{"formula": "scandium-doped ZrO2, monoclinic P21/c polymorph, 12.5% cation-site substitution, 3.12% of O sites vacant as compensation", "case": "in-plane lattice fixed to the polar phase's (001) plane at -2% biaxial strain, most stable orientation of this phase, one Zr28Sc4O62 special quasirandom structure", "xc": "r2SCAN+rVV10", "remark": "not checked against measurements", "shortest edge of the pseudocubic cell [Å]": 4.963, "middle edge of the pseudocubic cell [Å]": 5.127, "longest edge of the pseudocubic cell [Å]": 5.381}